Compound & Symmetry & Case & Theory & Remark & Result \\
\hline
clean Si(001)-2×1, strained by +1.5% in its plane & - & reaction SiH3CH3(g) → SiH2CH3* + H* (dissociative adsorption) at the two atoms of one dimer (bare Si and bare Si), 2.44 nm² cell & r2SCAN+rVV10 & not checked against measurements & adsorption energy prior to reaction, negative for binding -0.58 eV; energy of reaction, from isolated reactants to product -2.38 eV \\
wz-Al$_{0.83}$Sc$_{0.17}$N with O impurities on 6.25% of anion lattice sites, compensated by vacancies on 2.08% of cation lattice sites & - & stress-free, Al$_{39}$Sc$_8$N$_{45}$O$_3$ SQS supercell, one configuration, monodomain & LDA & not checked against measurements & e$_{33}$ 2.38 C/m²; e$_{31}$ -0.73 C/m²; e$_{15}$ -0.31 C/m²; e$_{31}$,f -1.93 C/m² \\
sublimation Al2(C3H7S)6(s) → Al2(C3H7S)6(g) (C3H7S has SMILES CC(C)[S-]) & - & molecular crystal, space group P-1, 1 formula unit per primitive cell, an ordered model of a disordered crystal & r2SCAN+rVV10//rev-vdW-DF2 & the same calculation in rev-vdW-DF2 missed its lab check on differences between like compounds & static sublimation energy without vibrational contributions 168.9 kJ/mol; heat of sublimation at 298 K (approximated as static energy − 2RT) 163.9 kJ/mol \\
amorphous Si$_3$N$_4$ terminated with 4.3 F atoms and 4.3 NH groups per nm² & - & etch step (*N)2SiF2 + HF(g) + H2O(g) → (*N)SiF3 + *NH + H2O(g) (HF breaking the Si-N back bond, with H2O as the proton's relay; once the site has reacted with 1 HF), attack on the 1.72 Å bond of the Si with pre-reaction bonds to F (1.58, 1.58 Å) and N (1.72, 1.74 Å), in a cell of 1.16 nm² & rev-vdW-DF2//r2SCAN+rVV10 & not checked against measurements; one patch of a glass that a learned potential made; one site of one small amorphous model; the surface is metastable, as it has a lower form & co-adsorption energy of the two reactant molecules (negative if bound) -1.12 eV; reaction energy from separated reactants to separated products at the most favorable site found -1.30 eV \\
alpha-quartz SiO$_2$ & - & Sn substituting for Si neighboring F substituting for O, charge 0, spin 1/2, about C1 symmetry, nucleus: O with 2 Si at 1.62 to 1.63 Å, 2.75 Å from the atom with the most spin & r2SCAN on HSE06 geometries & - & oxygen-17 quadrupole coupling constant (QCC) -5.08 MHz; integrated spin magnetization in the atom's Voronoi volume 0.088 electrons \\
InGaZnO4 & P2/m & Al on Ga's site next to interstitial F, Ga and Zn ordered in rows, charge -1 & r²SCAN & such values missed their lab check & O 1s E$_B$(defective) − E$_B$(pristine) in the initial-state picture for an atom 4.3 Å from the defect centre -0.58 eV \\
aqueous cleavage of the Ge-O bond of GeH3-OH by H2O2 (keeping its O-O bond) & - & 3 additional explicit water molecules, 1 M etchant, associative pathway, not the lowest path found & PBE0-D3(BJ)/SMD//B3LYP-D4 & this method missed its lab check; rough, as a constrained structure stands in for a saddle & ΔG‡(25 °C, largest rise from reactants or any earlier minimum) 83.2 kJ/mol \\
Ruddlesden-Popper Ba2ZrO4 & - & (001) film at 0% biaxial strain, space group I4/mmm, the ideal Ruddlesden-Popper cell's axes a ≤ b & r2SCAN+rVV10 & this method missed its lab check; functionals give different space groups; r2SCAN+rVV10 missed a lab check of how strain shifts anatase's soft mode & soft TO mode frequency for E ∥ a 107 1/cm; soft-mode frequency ω$_s$ in the b direction 107 1/cm; soft phonon frequency for polarization along c 160 1/cm; soft-mode fraction of the ionic dielectric constant along a 0.68; fraction of the b-axis ionic permittivity due to the soft mode 0.68; soft-mode share of the c-axis lattice permittivity 0.45 \\
Ruddlesden-Popper-type Sr$_3$Ti$_2$O$_7$ & - & (001) film at +2% biaxial strain, space group Cmc21, the ideal Ruddlesden-Popper cell's axes a ≤ b & GGA-PBEsol & not checked against measurements; functionals give different space groups; the cell is polar, so this may be a frozen ferroelectric's response & ionic dipole moment per unit volume from formal charges 15.8 μC cm⁻² \\
SiF(OSiH$_3$) → Si(OSiH$_3$) + F (gas phase) & - & - & PBE0-D3(BJ)//ωB97X-D3(BJ) & not checked against measurements & bond dissociation energy at 0 K 6.33 eV \\
bare NiAl(110) & - & surface Ni atom (bonded to H, 6 Al and 4 Ni, and to Si of the adsorbate; level with the adsorbate-free surface's top heavy atom; one of 2 alike) beside intact adsorbed SiH3(NEt2), coverage 1.08 per nm² & PBEsol ΔSCF on r2SCAN+rVV10 geometries & its lab check passed, but had no case like this & Ni 2p3/2 binding energy (referenced to the Fermi level, calibrated to one measured line) 853.36 eV; ΔE$_B$(Ni 2p3/2) relative to the substrate line 0.49 eV \\
aqueous cleavage of the Si-O bond of Si(OH)2-O in the ring Si(OH)2O(Si(OH)2O)2 (a cluster model of strained SiO2) by H3PO4 & - & with 3 extra explicit water molecules and 1 M etchant, via an associative route & ωB97M-V/SMD//B3LYP-D4 & this method missed its lab check & ΔG‡(25 °C, largest rise from reactants or any earlier minimum) 75.4 kJ/mol; log10 of the Eyring rate constant per bond (s⁻¹) at 25 °C and 1 M etchant -0.4; log10 of the bimolecular Eyring rate constant per bond (L mol⁻¹ s⁻¹, 25 °C, dilute limit) -0.4 \\
AlH$_2$I* → AlH$_2$* + I* reaction on RhAl(110) & - & - & non-spin-polarized r2SCAN+rVV10//rev-vdW-DF2 & the same calculation in rev-vdW-DF2 missed its lab check; these minima needn't be the lowest & forward reaction barrier relative to the local minimum directly before the TS 0.165 eV; reverse reaction barrier, E$_b$,rev, from the minimum reached by downhill relaxation from the TS to the product side 0.979 eV \\
Hf$_{0.5}$Zr$_{0.5}$O$_2$:C (Pca2₁, C on 12.5% of cation sites) & - & unstressed, one Hf$_{14}$Zr$_{14}$C$_4$O$_{64}$ special quasi-random structure, single-domain, long axis labelled 1, positive 3 along the polarization relative to the fluorite parent phase & r2SCAN+rVV10 & not checked against measurements; functionals disagree widely & e$_{33}$ -0.51 C/m² \\
HfZrO4 & Pc & Al on Hf's site, polar orthorhombic phase, Hf and Zr in alternate (001) planes, charge 0, spin 1/2, about C1 symmetry, nucleus: Zr with 7 O at 2.01 to 2.40 Å, 2.4 Å from the atom with the most spin & HSE06 & a lower, rearranged state exists; the isotropic part is numerically unsure by about 3 MHz; the isotropic part lacks core polarization & smallest-magnitude principal value of the ⁹¹Zr hyperfine tensor 4.39 MHz; zirconium-91 principal hyperfine coupling (intermediate in magnitude) 5.20 MHz; largest-magnitude principal value of the ⁹¹Zr hyperfine tensor 5.57 MHz \\
amorphous Al$_2$O$_3$ with a surface fluorine density of 7.2 nm⁻² & - & surface F atom (bonded to Al, and to Al of the adsorbate; 0.6 Å below the adsorbate-free surface's top heavy atom; one of 2 alike) beside reacted AlMe3 (split into C2H6Al (on F) and CH3 (on Al)), θ = 0.90 nm⁻² & PBEsol ΔSCF on r2SCAN+rVV10 geometries & its lab check passed, but had no case like this; one small patch, and a learned potential made the glass; the surface is metastable, as it has a lower form; other products may be lower & F 1s binding energy (referenced to the vacuum level of the adsorbate-free surface, calibrated to one measured line) 693.52 eV \\
Os & P6$_3$/mmc, No. 194 & (10-12) CTB & PBEsol on r2SCAN geometries & not checked against measurements & fault energy per unit area 1343 mJ/m² \\
single Ru adatom at a close-packed step of W(110) & - & - & transition-state theory on r2SCAN+rVV10 & this method missed its lab check on barriers; the slab's magnetism may be an artefact & per-path rate constant for interlayer hopping down the step at 25 °C 3.6e-14 s⁻¹; per-path rate constant for interlayer hopping down the step at 100 °C 5.5e-09 s⁻¹; per-path rate constant for interlayer hopping down the step at 250 °C 0.0044 s⁻¹; per-path rate constant for interlayer hopping down the step at 400 °C 8.4 s⁻¹ \\
an adlayer of SiH on Si-terminated PtSi(011) (axes b < a < c) & - & 1.58 nm² cell & rev-vdW-DF2 & - & work function at a coverage of 12.0 per nm² 4.42 eV; layer-averaged Bader charge of the adsorbates at a surface density of 12.0 nm⁻² 0.18 e \\
gas-phase reaction BBr3(CO) → BBr3 + CO & - & - & PBE0-D3(BJ) & this method missed its lab check & bond dissociation enthalpy at 298 K 28.2 kJ/mol; ΔS$_{rxn}$ at 298 K and 1 bar 145 J/(mol K) \\
indium zinc oxide (amorphous, 5 In per 1 Zn) & - & O atom (bonded to 4 In; 3.35 Å from the defect) (the lower in coupling of 2 such) at an O vacancy holding one H (charge -1; as H on metal; the missing O was bonded to 3 In; nearest metals In at 1.9 Å, In at 2.0 Å, In at 2.4 Å, In at 2.7 Å and Zn at 4.0 Å) & LAK on r2SCAN geometries & such values missed their lab check; a learned potential made the glass; the structure isn't a minimum in HSE06; it may ionize in a larger cell; metals trap two of the electrons, and in HSE06 such forms are almost never as stable as charge +1 & ¹⁷O quadrupole coupling constant (C_Q) 1.25 MHz \\
gas-phase dissociative electron attachment e⁻ + GaCl(OEt) → GaCl + OEt⁻ & - & - & B2GP-PLYP-D3(BJ)//ωB97X-D3(BJ) & not checked against measurements & minimum energy thermochemically required for the reaction at 0 K -0.07 eV \\
clean (111) surface of copper in comparison with amorphous HfO$_2$ bearing 6.7 OH per square nanometer & - & initial uptake of trimethylaluminium with no inhibitor, partial pressure of the precursor: 10 Pa & transition-state theory on r2SCAN+rVV10 (no better than guessing on published processes) & this method missed its lab check on sticking probabilities; first steps on ideal surfaces, not a film's selectivity; one patch of a glass that a learned potential made; the limits are for a further step that takes 1 s or no time; this approach missed its lab check on selectivity; uptake on Cu(111) may be too high & lower bound on the orders of magnitude by which uptake is faster on Cu(111) than on HfO$_2$ at 150 °C -2.6; lower bound on the orders of magnitude by which uptake is faster on Cu(111) than on HfO$_2$ at 250 °C -3.0; lower bound on the orders of magnitude by which uptake is faster on Cu(111) than on HfO$_2$ at 350 °C -3.2; upper limit of log10(R_Cu(111)/R_HfO$_2$) for uptake at 150 °C 0.0; upper limit of log10(R_Cu(111)/R_HfO$_2$) for uptake at 250 °C 0.0; upper limit of log10(R_Cu(111)/R_HfO$_2$) for uptake at 350 °C 0.0 \\
the gas-phase dissociative ionization e⁻ + RuH(PF3)4 → Ru(PF3)4 + H⁺ + 2 e⁻ & - & - & ωB97M-V//ωB97X-D3(BJ) & not checked against measurements & minimum energy thermochemically required for the reaction at 0 K 16.24 eV \\
Ta at the (11-23)[1-100] symmetric tilt grain boundary in hcp Ru & - & substituting for Ru, 3.63 solute atoms per nm² & r²SCAN & - & minimum Ta-Ru internuclear distance 2.66 Å; Bader charge on the tantalum solute 1.40 e; GB expansion along the plane normal, referenced to the clean GB 0.08 Å \\
AlN(0001), with NH2 on three in four of the top Al atoms and NH3 on the rest & - & band of the Al-N stretch of NH3 bonded to Al (mixed with the motion of the slab's own bonds; wag of NH2 bonded to Al; 4 modes per cell), 1.0 nm² cell & GGA-PBEsol & not checked against measurements; the slab has an unscreened polarization field; rough, from few k-points & sum of the two in-plane components of the infrared intensity per cell 340 km/mol \\
H adsorbed on clean Ni(111), coverage 4.8 nm⁻² & - & reaction 1/2 H2(g) → H(surface), in-plane supercell area: 0.62 nm2 & r2SCAN+rVV10 & this method missed its lab check & mean differential reaction energy over the range from zero to this coverage -0.55 eV; mean ΔE$_{rxn}$ from 1.6 nm⁻² up to this coverage -0.56 eV \\
tetragonal (P42/nmc) phase of ZrO$_2$ doped with Ca on 3.12% of cation sites, with 1.56% of the O sites vacant for charge compensation & - & coherent with the (001) plane of the polar phase at -2% biaxial strain, in its own most stable orientation, one SQS supercell (Zr$_{31}$CaO$_{63}$) & r²SCAN & the same calculation in r2SCAN+rVV10 missed its lab check & direction-averaged clamped-strain static permittivity 40.9; clamped static out-of-plane κ for a fourfold axis lying in the film plane 56.1; smallest principal static relative permittivity, strain-clamped 19.5; intermediate principal static dielectric constant at constant strain 46.3; maximum principal value of the clamped static dielectric tensor (constant strain) 56.9 \\
HF attack on a Sn(OH)$_3$-OSn(OH)$_3$ cluster representing SnO$_2$ with Sn–O bond rupture in aqueous medium & - & 3 added explicit waters, c(etchant) = 1 mol/L, via initial addition of the new group to the metal & ωB97M-V/C-PCM//B3LYP-D4 & this method missed its lab check; includes the metal's uptake of water; the metal may hold too few waters; forms with a further bridge, which can be much lower, were left out & ΔG of the reactant complex vs. separated reactants (25 °C) -82.5 kJ/mol; free energy of activation from the separated reactants to the first transition state at 25 °C (Sn–F bond formation with 2 hydrogen transfers) -58.9 kJ/mol; ΔG of the intermediate vs. separated reactants (bond intact, new ligand other than H2O on the metal, 25 °C) -121.8 kJ/mol; ΔG‡(TS2) with respect to the separated reactants for Sn–O bond scission at 25 °C -78.0 kJ/mol; Gibbs energy ΔG of the post-reactive complex relative to the reactants at infinite separation (25 °C) -88.9 kJ/mol \\
conversion of aqueous [Cd(H$_2$O)$_7$]²⁺ to [Cd(C$_3$H$_4$N$_2$)(OH)(H$_2$O)$_4$]⁺ with uptake of one C$_3$H$_3$N$_2$⁻ and loss of 2 H$_2$O & - & ligand, in any protonation state: imidazole & ωB97M-V/SMD//B3LYP-D4 with 12 explicit outer waters & this method missed its lab check; the method's mean absolute error on like measurements is 1.8 log units & log K for binding at 25 °C 10.8; Δ$_r$G⦵(25 °C) -61.5 kJ/mol \\
cubic BAs & - & Fe at an interstitial site, neutral charge state, spin magnetic moment 2 μ$_B$ & r2SCAN + T-matrix and Boltzmann transport & this method missed its lab check; leaves out scattering by the defect's spin or reorientation & phononic thermal conductivity at room temperature with 1 × 10¹⁷ defects per cubic centimeter 1410 W m-1 K-1; phononic thermal conductivity at room temperature with 1 × 10¹⁸ defects per cubic centimeter 1120 W m-1 K-1; k$_L$ (300 K, defect conc. 1e19 cm⁻³) 467 W m-1 K-1; k$_{ph}$ (300 K, defect conc. 1e20 cm⁻³) 144 W m-1 K-1; phonon thermal conductivity at room temperature and a defect density of 1 × 10²¹ cm⁻³ 59.2 W m-1 K-1 \\
5-layer stack of BN in Ab Bc Ca Ab Bc stacking & - & stacking written from the bottom layer up, anion sites capitalized & HSE06 on r2SCAN+rVV10 geometries & not checked against measurements & E$_{CBM}$(M) − E$_{vac}$ (top side) -0.871 eV; CBM weight on layer 1 from the bottom 2 %; CBM weight on layer 2 from the bottom 8 %; CBM weight on layer 3 from the bottom 24 %; CBM weight on layer 4 from the bottom 38 %; CBM weight on layer 5 from the bottom 28 % \\